Formula, System, Method, Remark, Arrhenius activation energy of the reaction from the adsorbed state at 250 °C [eV], "lg(k/s⁻¹) for the reaction starting from the adsorbed state, 250 °C", "log10 kr (reverse reaction, kr in s⁻¹) at 250 °C", log10 of the reactive uptake coefficient at 250 °C
amorphous SiO2 with 4.1 OH per nm² plus the O-WF5* groups left by O-H* + WF6 → O-WF5* + HF, "reaction WF5* + H2 → WHF4* + HF, A = 1.45 nm², P = 10 Pa", transition-state theory on optB88-vdW//r2SCAN+rVV10, not checked against measurements; one patch of a glass that a learned potential made; the reference surface relaxed to a lower form; the slab has a lower form, 1.74, -6.9, 10.2, -19.7